At the r2SCAN+SOC level, BaRhAu2 [R-3m] (on the lattice of BaRhCu2) shows a near-Fermi-level density of states (DOS, window half-width ≈ 0.2 eV) of 0.678 states/eV per atom and an average v$_{F}$ of 3.872 10⁵ m/s. According to PBEsol, Nb2Sn [Cmmm] has a near-Fermi-level density of states (DOS, window half-width ≈ 0.2 eV) of 0.612 states/eV per atom, a G$_{VRH}$ of 63.23 GPa, an E$_{Hill}$ of 168.2 GPa, a Poisson's ratio ν$_{H}$ in the Hill approximation of 0.330, a polycrystalline longitudinal sound velocity of 5.240 km/s and a v$_{t}$ (polycrystal) of 2.637 km/s. According to r2SCAN+SOC, tetragonal Sc$_{2}$LaSi$_{3}$ [P4/mmm] (in the LaSc$_{2}$Al$_{3}$ lattice) has a near-Fermi-level density of states (DOS, window half-width ≈ 0.2 eV) of 0.816 states/eV per atom. According to WC, cubic AlNiRuNb [F$\bar{4}$3m] has a near-Fermi-level density of states (DOS, window half-width ≈ 0.2 eV) of 0.991 states/eV per atom and an average v$_{F}$ of 2.836 10⁵ m/s. At the LDA level, TaNb3Se2 [P4mm] (+3% biaxial strain in the (001) plane) shows a near-Fermi-level density of states (DOS, window half-width ≈ 0.2 eV) of 0.516 states/eV per atom, an energy relative to the unstrained structure of 34.89 meV atom⁻¹ and a ⟨σ$_{∥}$⟩ (tension positive) of 9.809 GPa. According to HSE06, cubic Ti$_{3}$Te [Pm$\bar{3}$n] has a near-Fermi-level density of states (DOS, window half-width ≈ 0.2 eV) of 1.208 states/eV per atom. At the LDA (VWN) level, tetragonal ordered CaSnSb$_{0.5}$P$_{0.5}$ [P4mm] shows a near-Fermi-level density of states (DOS, window half-width ≈ 0.2 eV) of 0.245 states/eV per atom. According to HSE06, rhombohedral MoWTaN$_{3}$ [R3] has a near-Fermi-level density of states (DOS, window half-width ≈ 0.2 eV) of 0.401 states/eV per atom. At the PBEsol level, hexagonal ordered Nb$_{2}$CSi$_{0.5}$Sn$_{0.5}$ [P$\bar{6}$m2] (in the Hf$_{4}$C$_{2}$SiSn lattice) shows a near-Fermi-level density of states (DOS, window half-width ≈ 0.2 eV) of 0.518 states/eV per atom. According to optB88-vdW+SOC, monoclinic VF$_{2}$Cl$_{2}$ [P2/c] (at 3 GPa) has a near-Fermi-level density of states (DOS, window half-width ≈ 0.2 eV) of 0.658 states/eV per atom, a largest atomic spin magnetic moment of 1.023 Bohr magnetons and a largest magnitude of the atomic orbital moment μ$_{L}$ of 0.054 Bohr magnetons. At the LDA (VWN) level, PdInSb [Fmmm] shows a near-Fermi-level density of states (DOS, window half-width ≈ 0.2 eV) of 0.360 states/eV per atom. According to HSE12s+SOC, Ti3Cu2 [I4/mmm] has a near-Fermi-level density of states (DOS, window half-width ≈ 0.2 eV) of 0.791 states/eV per atom. According to LDA, cubic InIr$_{7}$ [Fm$\bar{3}$m] has a near-Fermi-level density of states (DOS, window half-width ≈ 0.2 eV) of 0.742 states/eV per atom, a G$_{VRH}$ of 188.1 GPa, an E$_{Hill}$ of 478.9 GPa, an elastic stiffness constant C$_{11}$ of 532.8 GPa, an elastic stiffness constant C$_{12}$ of 261.7 GPa and an elastic stiffness constant C$_{44}$ of 234.2 GPa. According to rMGGAC, Y3Ru2Ni [P4/mmm] has a near-Fermi-level density of states (DOS, window half-width ≈ 0.2 eV) of 0.379 states/eV per atom. According to HSE06, orthorhombic Ni$_{2}$RhLa$_{2}$ [Immm] has a near-Fermi-level density of states (DOS, window half-width ≈ 0.2 eV) of 0.478 states/eV per atom. At the r2SCAN level, rhombohedral PbNi$_{5}$ [R32] (in the Pd$_{5}$Pb lattice) shows a near-Fermi-level density of states (DOS, window half-width ≈ 0.2 eV) of 1.156 states/eV per atom, a spin polarization around the Fermi energy of -61.76 % and a largest atomic spin magnetic moment of 0.779 Bohr magnetons. According to LDA (VWN), rhombohedral Al$_{3}$WHf$_{2}$ [R$\bar{3}$m] has a near-Fermi-level density of states (DOS, window half-width ≈ 0.2 eV) of 0.672 states/eV per atom. According to LDA, orthorhombic MoTaAs$_{2}$ [Imm2] ((100) plane strained biaxially by +2%, remaining dimensions unchanged) has a near-Fermi-level density of states (DOS, window half-width ≈ 0.2 eV) of 0.383 states/eV per atom, an average v$_{F}$ of 4.485 10⁵ m/s, an energy relative to the unstrained structure of 17.18 meV atom⁻¹ and a ⟨σ$_{∥}$⟩ (tension positive) of 8.202 GPa. According to HSE12s, Ba2PtAu [Amm2] (at 6 GPa) has a near-Fermi-level density of states (DOS, window half-width ≈ 0.2 eV) of 0.526 states/eV per atom and an average v$_{F}$ of 5.299 10⁵ m/s. At the HSE06 level, tetragonal CoCeGe$_{3}$ [I4mm] (under uniaxial strain of +0.5% in the [100] direction) shows a near-Fermi-level density of states (DOS, window half-width ≈ 0.2 eV) of 0.409 states/eV per atom, an energy relative to the unstrained structure of 0.036 meV atom⁻¹ and a σ$_{uniaxial}$ (tensile > 0) of 0.509 GPa. According to LDA, trigonal Co$_{2}$NiSi$_{2}$ [P3m1] has a near-Fermi-level density of states (DOS, window half-width ≈ 0.2 eV) of 0.726 states/eV per atom. According to PBEsol+SOC, tetragonal Cu$_{4}$FeS$_{4}$ [I$\bar{4}$2m] (under uniaxial strain of +3% in the [001] direction) has a near-Fermi-level density of states (DOS, window half-width ≈ 0.2 eV) of 0.355 states/eV per atom, a largest atomic spin magnetic moment of 2.968 Bohr magnetons and a largest magnitude of the atomic orbital moment μ$_{L}$ of 0.018 Bohr magnetons. At the WC level, tetragonal Cu$_{3}$ZnMg$_{4}$ [P4/mmm] shows a near-Fermi-level density of states (DOS, window half-width ≈ 0.2 eV) of 0.270 states/eV per atom. At the r2SCAN level, trigonal Zr$_{2}$Ta$_{2}$CN [P3m1] shows a near-Fermi-level density of states (DOS, window half-width ≈ 0.2 eV) of 0.552 states/eV per atom, a direction-averaged ω$_{p}$ of 2.902 eV, an in-plane Drude plasma frequency of 3.059 eV, a c-axis Drude plasma frequency of 2.560 eV, a direction-averaged ρλ of 18.07 10⁻¹⁶ Ω m² and a basal-plane ρλ of 15.90 10⁻¹⁶ Ω m².